DFT results

Compound  System  Functional  Remark  Result
Si(110):Cl  neutral As atom on Si's site, 1.25 nm² simulation cell  RPBE//r²SCAN+rVV10  r2SCAN+rVV10 missed its lab check; includes the strain of a crowded layer  E_seg (layer 6 → top layer), negative if favorable 0.21 eV; segregation energy from the 6th to the 2nd atomic layer, negative if favorable 0.09 eV; subsurface segregation energy from layer 6 to layer 3, negative if favored 0.04 eV; ΔE(6→4), negative when favorable 0.00 eV; segregation energy from the sixth atomic layer to the top atomic layer, with that site's Cl gone to the gas as ½ Cl2 (negative if favourable) -0.44 eV
clean GaN(10-10)  neutral Al atom on Ga's site, 1.32 nm² cell  r²SCAN+rVV10  this method missed its lab check  E_seg (layer 6 → top layer), negative if favorable 0.34 eV; segregation energy from the 6th to the 2nd atomic layer, negative if favorable -0.10 eV; subsurface segregation energy from layer 6 to layer 3, negative if favored 0.05 eV; ΔE(6→4), negative when favorable 0.00 eV
clean mixed-dimer InP(001)-(2×4) surface  neutral Mg atom on In's site, 2.77 nm² simulation cell  r²SCAN+rVV10  this method missed its lab check  E_seg (layer 6 → top layer), negative if favorable 0.30 eV; segregation energy from the sixth atomic layer to the second atomic layer (a fourfold site next to one cation) (negative if favourable) -0.05 eV; segregation energy from the sixth atomic layer to the second atomic layer (a fourfold site next to two cations) (negative if favourable) 0.10 eV; segregation energy from the sixth atomic layer to the second atomic layer (a threefold site next to one cation) (negative if favourable) -0.13 eV; ΔE(6→4), negative when favorable -0.25 eV
clean GaN(10-10)  neutral Be atom on Ga's site, 1.32 nm² cell  HSE06-D3(BJ)//r²SCAN+rVV10  r2SCAN+rVV10 missed its lab check; a carrier lies partly on the slab's underside; may include the trapping of the dopant's carrier  E_seg (layer 6 → top layer), negative if favorable -2.06 eV; segregation energy from the 6th to the 2nd atomic layer, negative if favorable -0.78 eV; subsurface segregation energy from layer 6 to layer 3, negative if favored -0.62 eV; ΔE(6→4), negative when favorable -0.32 eV
bare (10-10) face of GaN with −3.0% strain parallel to the surface  neutral Si atom on Ga's site, 1.24 nm² simulation cell  rev-vdW-DF2//r²SCAN+rVV10  r2SCAN+rVV10 missed its lab check; includes a rearrangement of the surface; the reference has a trapped carrier, so it depends on that one's depth  E_seg (layer 6 → top layer), negative if favorable -0.04 eV; segregation energy from the 6th to the 2nd atomic layer, negative if favorable -1.14 eV; ΔE(6→4), negative when favorable -0.33 eV